Calculated properties

We ran r²SCAN on SnAl3In2Sr5 [P-6m2, No. 187] and found that its atomic volume is 30.0 A^3/atom.
We ran HSE on BeSr3O4 [R-3c, No. 167] and found that its calculated minimum vertical gap between the valence and conduction bands is 4.88 eV.